Calculated properties

| compound | symmetry | case | theory | remark | result |
|---|---|---|---|---|---|
| KNa2Ba2H5Br2 | I4/mmm | - | r²SCAN | - | net magnetization 0.0 μ_B/atom |
| Zr4O4Se3S | R3, #146 | - | r²SCAN | - | density ρ 5.89 g cm⁻³; ΔE vs. competing phases 28 meV per atom; cohesive energy 6.39 eV per atom |
| CaP2O6N2H6 | P21/c, #14 | (100) surface plane | r2SCAN+rVV10 | - | surface energy σ 0.8 J m-2 |
| RbLi2Sc3O6 | P2/m, #10 | - | r2SCAN+rVV10 | - | enthalpy of formation -3.1 eV per atom |
| LiSr2MgZnGaN4 | P21, #4 | (101) surface plane, slab: large | the study of adsorption in HSE06+D4 (starting from r2SCAN's structures) | at this coverage | adsorption energy ΔE_H calculated with HSE06+D4 -0.73 eV |
| AlSiCN | P3m1 | - | r²SCAN | - | r2SCAN-calculated ε_inf 5.36 |
| RhTc2O6 | P-31m, #162 | neutral O vacancy (V(O)), O-rich | r²SCAN | - | ΔEf 3.6 eV |
| LiBaN | P42/mmc, #131 | - | r²SCAN | - | enthalpy of formation -0.5 eV per atom |
| Cu5ZnSe4 | P-4, #81 | (301) surface plane | r²SCAN | - | surface energy σ 0.4 J m-2 |
| barium zincate (BaZnO2) | P3121, #152 | - | r²SCAN | - | density ρ 5.79 g cm⁻³; ΔE vs. competing phases -11 meV per atom; cohesive energy 4.54 eV per atom |
| CaNiSn | Pnma | - | r²SCAN | - | shear modulus G 30 GPa; E-modulus 80 GPa |
| Na2Mg3Fe5O10 | P-1, #2 | - | r2SCAN+U+rVV10 | - | shear modulus G 89 GPa; E-modulus 225 GPa |
| Lu14Si14O47 | Cm | - | r²SCAN | - | mean atomic volume 13 A^3/atom |
| β-magnesium pyrovanadate | - | - | r²SCAN | - | shear modulus G 44 GPa; E-modulus 113 GPa |
| Bi2Hf35Sn11O96 | P2, #3 | - | HSE06 | - | calculated electronic band gap 1.8 eV |
| Sr29La2O32 | I4/mmm | - | r²SCAN | - | shear modulus G 56 GPa; E-modulus 139 GPa |
| Ag2BeSiTe4 | I-4, #82 | - | HSE06 | - | calculated minimum direct band gap 1.85 eV |
| Sr8Ca7PdO16 | P-1, #2 | - | r²SCAN | - | shear modulus G 60 GPa; E-modulus 149 GPa |
| anti-Ruddlesden-Popper Ca4P2O | - | (110) surface plane | r2SCAN+rVV10 | - | surface energy σ 0.9 J m-2 |
| Sr23Zr4GeO32 | Cm, #8 | (110) surface plane | r²SCAN | may be polar | surface energy σ 0.7 J m-2 |
| In20Sn3N24 | P31m, #157 | (10-10) surface plane | r²SCAN | - | surface energy σ 1.5 J m-2 |
| Ba8As2Se5 | I4/mmm, #139 | - | r2SCAN+rVV10 | - | compression modulus 33 GPa |
| Zr2SeS3 | R-3m, #166 | - | r2SCAN+rVV10 | - | enthalpy of formation -1.7 eV per atom |
| GeNCl | R3m, #160 | - | r2SCAN+rVV10 | - | energy barrier for interlayer sliding 1.00 meV/Å^2 |
| Ca2LaMg2Si2O8(AsO4) | I41/acd | - | r²SCAN | - | enthalpy of formation -3.0 eV per atom |
| SmZr2N3 | P-3m1 | (10-12) surface | r²SCAN | - | surface energy σ 1.4 J m-2 |
| ScO(IO3) | Pnma, #62 | - | r2SCAN+D4 | - | net magnetization 0.0 μ_B/atom |
| Mn3Os2Ir4 | I4/mmm, #139 | (107) surface plane | r²SCAN | - | surface energy σ 2.6 J m-2 |
| Cs4Zr9N12 | P-3, #147 | - | r2SCAN+rVV10 | - | density ρ 3.21 g cm⁻³; ΔE vs. competing phases 149 meV per atom; cohesive energy 6.01 eV per atom; density of states at the Fermi level 0.43 per eV per atom |
| Sc4V6C9 | Cm, #8 | non-spin-polarized | r²SCAN | - | enthalpy of formation -0.6 eV per atom |
| MgTaON | P63mc, #186 | - | r²SCAN | - | shear modulus G 177 GPa; E-modulus 427 GPa |
| CoIr2 | P-3m1, #164 | (0001) surface plane, slab: large | r²SCAN | - | *H2O adsorption energy ΔE from r2SCAN -0.46 eV |